First-principles data

InTe monolayer with the GaSe structure on polar monolayer Ga₂Se₃ with the α-In₂Se₃ structure, √3×√3 on 2×2 cells, rotated by 30°, the polar layer strained to fit, the polar layer's dipole towards GaSe-type InTe, which lies on its fourfold side; rev-vdW-DF2 with spin-orbit coupling (remark: not checked against measurements); conduction band offset (GaSe-type InTe's edge minus the polar layer's): -0.280 eV; conduction band edge of GaSe-type InTe relative to the vacuum below the polar layer: -5.356 eV
vertical heterostructure of one GaSe monolayer on one polar α-In₂Se₃-type In₂Te₃ monolayer, 30°-twisted 2×2-on-√3×√3 heterostructure, misfit strain in the polar layer, its octahedral side in contact, its dipole directed away from GaSe; r2SCAN+rVV10 (remark: not checked against measurements); E_CBM(GaSe) − E_CBM(polar layer): 1.280 eV; lowest conduction-band energy of GaSe referred to the vacuum on the polar-layer side of the heterostructure: -2.531 eV